Task: estimate the rev-vdW-DF2 on r2SCAN+rVV10 geometries result for the reaction Si-O + H2O → Si-OH + H-O of one molecule with one Si-O bond in Si27C18O45H54 model of porous organosilicate glass (SiCOH) with two methyls for every three silicon atoms (at one 1.62 Å bond picked as typical, with the attacked Si bonded to 3 O and 1 C, and the leaving O to 2 Si at an angle of 141° to the bond) (remark: barely checked against measurements; the glass is a bond-switching model; probably about 0.2 eV too low, to judge by coupled cluster on molecules).
Answer: transition-state energy (relative to the free gas and the empty glass) 1.28 eV and activation barrier (from the molecule's lowest state beside the bond) 1.61 eV

Task: estimate the optB88-vdW//r2SCAN+rVV10 result for the reaction [C4H4N]* + HfCp(NMe2)3 → NMe2* + [C4H4N]Hf(C5H5)(NMe2)2* (HfCp(NMe2)3 = (cyclopentadienyl)tris(dimethylamido)hafnium) at a full inhibitor layer of pyrrole (bound by pyrrole → C4H4N* + ½ H2; 4.0 per nm²) on clean copper (111) surface (1.48 nm² cell) (remark: not checked against measurements; from a constrained structure, not a true saddle).
Answer: transition-state energy (relative to the separated reactants) 0.40 eV and activation barrier (from the adsorbed state) 1.54 eV